First-principles data

| compound | system | theory | remark | p-orbital spin population in the atom's PAW sphere [electrons] |
|---|---|---|---|---|
| m-HfO2 | La-for-Hf substitution next to a N-for-O substitution, charge -1, spin 1/2, on the O site with 4 Hf at a mean 2.20 Å, about C1 symmetry, nucleus: O with 4 Hf at 2.11 to 2.32 Å, 2.58 Å from the atom with the most spin | DFT-HSE06 | this charge is never the stable one | 0.027 |